Computed values

A Zn atom (bonded to 4 O; 3.24 Å from the defect) at interstitial H (charge -1; as a hydroxyl; nearest metals Zn at 2.5 Å, Zn at 2.5 Å, In at 2.6 Å, In at 2.9 Å and In at 3.0 Å) in amorphous In-Ga-Zn-O (In:Ga:Zn = 4:2:3) was studied in r2SCAN (remark: not checked against measurements; a learned potential made the glass; it may ionize in a larger cell; metals trap two of the electrons, and in HSE06 such forms are almost never as stable as charge +1; without the cell's charged background, about 0.2 eV higher per unit of positive charge; with the core hole its sign may differ), where its initial-state ΔBE(Zn 1s) vs. the Zn mean in the defect-free film equals -0.23 eV and its defect-induced initial-state shift in the Zn 1s binding energy of the same atom equals 0.24 eV.

An O atom (neighbours Ga at 1.84 Å (which has 4 O), Ga at 1.86 Å (4 O), In at 2.39 Å (4 O); 4.26 Å from the defect) at an O vacancy holding one H (charge 0; as H on metal; the missing O was bonded to 3 Ga; nearest metals Ga at 1.8 Å, Ga at 1.8 Å, Ga at 2.4 Å, Ga at 3.4 Å and Ga at 3.5 Å) in In-Ga-O in the amorphous phase (In:Ga at. ratio 1:5) was studied in LAK on r2SCAN geometries (remark: a learned potential made the glass; this form is never the stable one in HSE06), where its local s spin magnetization inside the PAW sphere equals 0.010 electrons and its p contribution to the atom's net spin in its projector augmented-wave (PAW) sphere equals 0.051 electrons.

Within r2SCAN + a Boltzmann size-effect model, AlB2-type ScB2 (monocrystalline with (10-10) top facet, current flow in the plane of that facet and normal to [-12-10], zero surface specularity) (remark: not checked against measurements; its bulk resistivity comes from a calculation that missed its lab check) is found to have a resistivity of a 5 nm wide square wire at 295 K of 29.1 μΩ-cm, a resistivity of a 10 nm wide square wire at 295 K of 19.2 μΩ-cm and a resistivity of a 20 nm wide square wire at 295 K of 14.0 μΩ-cm.

Within HSE06, Cr on Sc's site in ScAl7N8 in Cm (an ordered alloy, with the pure elements as reservoirs) (remark: a hybrid suits this metal reservoir poorly; not checked against measurements) is found to have a formation energy (EF = Eg/2) of 2.84 eV, a most stable charge state with the Fermi level at midgap of 1 e, a formation energy at the VBM for charge state +2 of -0.30 eV, a formation energy at the VBM for charge state +1 of 0.15 eV, a formation energy at the VBM for charge state 0 of 2.95 eV and a formation energy at the VBM for charge state -1 of 6.78 eV.

The reaction [C6H6N]* + MoO2Cl2 → Cl* + [C6H6N]MoO2Cl at a full inhibitor layer of aniline (bound by aniline + OH* → C6H6N* + H2O; 4.2 per nm²) on amorphous HfO2 with 6.7 OH per 100 Å² of surface (surface cell area 1.19 nm²) was studied in rev-vdW-DF2//r2SCAN+rVV10 (remark: not checked against measurements; an unconfirmed saddle; one patch of a glass that a learned potential made), where its apparent activation energy relative to the separated reactants equals 0.53 eV and its activation energy from the adsorbed state equals 0.88 eV.

An In atom (bonded to 6 O; to 4 O without the defect; 3.44 Å from the defect) at an O vacancy (charge +2; the missing O was bonded to 3 In; nearest metals In at 1.7 Å, In at 2.3 Å, In at 2.4 Å, In at 3.1 Å and In at 3.3 Å) in amorphous In-Ga-Zn oxide (In:Ga:Zn = 10:1:1) was studied in r2SCAN (remark: such values missed their lab check, which had only other elements; a learned potential made the glass; includes a lasting rearrangement of the glass), where its C_Q(¹¹⁵In) equals -264 MHz and its electric field gradient asymmetry parameter equals 0.81.

Within optB88-vdW//rev-vdW-DF2, the reaction BH2Br* → BHBr* + H* on W(110) (remark: the same calculation in rev-vdW-DF2 missed its lab check) is found to have a forward activation barrier from the adsorbed reactant of 0.49 eV and an energy of the activated complex relative to the reactant in the gas phase of -2.42 eV.

An ordered monolayer of the aminosilane C10H16F9NSi (O-H* + R-SiMe2(NMe2) → O-SiMe2R* + HNMe2, R = 1H,1H,2H,2H-perfluorohexyl) on α-cristobalite SiO2(101) with 4.9 single silanols per nm² (2.45 molecules per nm², 2 per cell) was studied in optB88-vdW on rev-vdW-DF2 geometries (remark: this kind of calculation missed its lab check; such changes were mostly too negative), where its work function change upon coating (vacuum level shift, no band bending) equals 0.17 eV.

A ruthenium substitutional on lithium in LiNbO3-type TaLiO3 (at the chemical-potential limit giving the lowest formation energy, Δμ(Ru) = 0 eV, Δμ(Li) = -2.96 eV (elemental references)) was studied in r2SCAN with HSE06 band edges + a polaron self-interaction correction (remark: not checked against measurements), where its formation energy at the VBM for charge state 0 equals 2.55 eV.

V–O hydrolysis (cluster: VO(OH)2-OVO(OH)2, model for: V2O5, reagent and solvent: water) (hydrolysis in pure water, 3 additional explicit water molecules) was studied in ωB97M-V/SMD//B3LYP-D4 (remark: this method missed its lab check; the metal has fewer neighbors than in many solids, so may react far more easily than its film; the metal may hold too few waters; ωB97M-V's barriers on metals are below measured ones; forms with a further bridge, which can be much lower, were left out), where its gas-phase electronic contribution to ΔG‡ at 25 °C equals 68.3 kJ mol⁻¹, its implicit solvation contribution to the free energy barrier at 25 °C equals -74.0 kJ mol⁻¹, its contribution of the zero-point energy change to the free energy of activation at 25 °C equals 17.5 kJ mol⁻¹, its thermal correction to ΔH‡ at 25 °C (ZPE not included) equals -7.0 kJ mol⁻¹ and its −TΔS contribution to ΔG‡ at 25 °C equals 62.6 kJ mol⁻¹.

A Zn atom (neighbours O at 1.97, 2.09, 2.12, 2.16 and 2.21 Å; nearest metal Zn at 2.82 Å; 2.71 Å from the defect) at an O vacancy holding two H (charge +1; as two H on metals; the missing O was bonded to 2 Ga and 2 Zn; nearest metals Ga at 2.2 Å, Zn at 2.4 Å, Ga at 2.4 Å, Zn at 2.6 Å and Ga at 3.6 Å) in Ga-Zn-O in the amorphous phase (Ga:Zn at. ratio 2:1) was studied in r2SCAN (remark: a learned potential made the glass; this form is never the stable one in HSE06), where its local s spin magnetization inside the PAW sphere equals -0.002 electrons, its p contribution to the atom's net spin in its projector augmented-wave (PAW) sphere equals -0.002 electrons and its d-orbital spin population in the atom's PAW sphere equals 0.001 electrons.

Within r2SCAN, an O atom (bonded to 2 Ga and 2 Zn; 3.59 Å from the defect) at interstitial H (charge -1; as a hydroxyl; nearest metals Zn at 2.3 Å, Ga at 2.5 Å, Zn at 2.8 Å, Ga at 2.9 Å and Ga at 3.2 Å) in InGaZnO4 with an amorphous structure (remark: not checked against measurements; a learned potential made the glass; it may ionize in a larger cell; metals trap two of the electrons, and in HSE06 such forms are almost never as stable as charge +1; includes a lasting rearrangement of the glass; without the cell's charged background, about 0.2 eV higher per unit of positive charge; with the core hole its sign may differ) is found to have an initial-state ΔBE(O 1s) vs. the O mean in the defect-free film of 1.08 eV and a defect-induced initial-state shift in the O 1s binding energy of the same atom of 0.49 eV.

Within TASK on r2SCAN geometries, InAs (space group F-43m) doped with 6.6×10²⁰ cm⁻³ Mg occupying 3.7% of the In sublattice (periodic dopant array, charge state q = 0, cell fixed to the undoped r2SCAN+rVV10 lattice, no SOC) (remark: not checked against measurements) is found to have a carrier group velocity at the Fermi surface divided by that of the pristine host band, corrected for the array's zone folding of 0.96, a Bloch character of the unfolded band at the Fermi energy of 98 %, a Mg band character at EF of 0.3 % and a projected weight of the undoped band on the atom to be replaced, at the Fermi surface of 0.9 %.

Within ωB97M-V//PBE0-D3(BJ), the gas-phase reaction SeMe(nPr) → SeMe + nPr is found to have a bond dissociation energy at 298 K (as an enthalpy) of 252.8 kJ mol⁻¹, a ΔG (298 K, 1 bar) of 201 kJ mol⁻¹, a ΔG (500 K, 1 bar) of 165 kJ mol⁻¹ and a ΔG (700 K, 1 bar) of 128 kJ mol⁻¹.

the reaction CH2CC* → CHCC* + H* on Al-terminated Al3Ta(110) was studied in rev-vdW-DF2 (remark: this method missed its lab check), where its forward activation barrier from the adsorbed reactant equals 1.16 eV.

A zirconium substitutional on molybdenum in 2H-MoTe2 was studied in HSE06, where its upper limit of the stable charge-state range equals 0.00 e and its lower end of the stable charge-state range equals -2 e.

Within a collision-limit estimate on PBE0-D3(BJ), the gas-phase reaction CoCl3 → CoCl2 + Cl (remark: not checked against measurements) is found to have a common logarithm of an upper bound on the high-pressure-limit rate constant in s⁻¹ at 200 °C of -5.0, a common logarithm of an upper bound on the high-pressure-limit rate constant in s⁻¹ at 300 °C of -1.4 and a common logarithm of an upper bound on the high-pressure-limit rate constant in s⁻¹ at 400 °C of 1.2.

Within r2SCAN, an O atom (bonded to 2 In, 1 Ga and 1 Zn; 3.43 Å from the defect) at interstitial H (charge +1; as a hydroxyl; nearest metals Zn at 2.3 Å, In at 2.6 Å, In at 2.7 Å, In at 2.7 Å and Zn at 3.0 Å) in amorphous In-Ga-Zn-O (In:Ga:Zn = 5:1:3) (remark: not checked against measurements; a learned potential made the glass; without the cell's charged background, about 0.2 eV higher per unit of positive charge; with the core hole its sign may differ) is found to have an initial-state ΔBE(O 1s) vs. the O mean in the defect-free film of 0.64 eV and a defect-induced initial-state shift in the O 1s binding energy of the same atom of 0.03 eV.

Within rev-vdW-DF2//r2SCAN+rVV10, the reaction Hf* + F* + HCl(g) → HfCl* + HF(g) at a top Hf atom (originally bonded to 6 F) on amorphous HfF4 model (1.39 nm² supercell) (remark: not checked against measurements; one site of one small amorphous model) is found to have a ligand uptake energy (negative = exothermic) of 0.21 eV.

Within HSE06, an O vacancy with added 2 F near the interface of Al2O3 on GaN(0001) (a-Al2O3/GaN(0001) Ga-face, interface 1, 0.8 Å into the a-Al2O3) (remark: one site in one model) is found to have a net magnetic moment (spin only) in charge state 0 of 0.00 μB.

heavily antimony-doped 3C-SiC (F-43m, doping concentration 1.5×10²¹ cm⁻³, 3.12% C-site substitution) (periodic charge-neutral doping, pristine r2SCAN lattice constants, SOC not included) was studied in TASK on r2SCAN geometries (remark: not checked against measurements), where its VBM energy of the doped crystal relative to the pristine VBM, after alignment at the host cores equals 0.441 eV, its VBM spectral weight equals 53 %, its Sb-projected weight of the valence-band edge equals 27 %, its doping-induced conduction band edge shift (aligned at the host cores) equals -0.154 eV, its conduction-band-edge spectral weight after doping equals 97 % and its Sb share of the CB edge equals 4.6 %.

gaseous Ni(OAc) (name: (acetato)nickel) was studied in ωB97M-V//ωB97X-D3(BJ), where its cation relaxation energy (E_relaxed − E_neutral geometry) equals -0.19 eV.

Within transition-state theory on optB88-vdW//r2SCAN+rVV10, RuO4 adsorbed on a full inhibitor layer of trichloro(propyl)silane (bound by Si(nPr)Cl3 → SiC3H7Cl* + 2 Cl*; 1.3 per nm²), less one molecule per cell, on bare Ru(0001) (1.57 nm² cell, gas at 10 Pa) (remark: not checked against measurements; with estimated vibrations) is found to have a log₁₀ of the equilibrium fractional surface coverage of the undissociated molecule at 250 °C, reactions excluded of 0.0.

The band of the bend of SiH bonded to three Si (2 modes per cell) at the reacting site after the step SnH4(g) → SnH3* + H* (at the two atoms of one dimer (bare Si and bare Si)) on clean 2×1-reconstructed Si(001) surface (2.4 nm² surface cell) was studied in PBEsol (remark: not checked against measurements; the product may have lower forms; rough, from few k-points), where its IR intensity per cell summed over both in-plane directions equals 530 km/mol.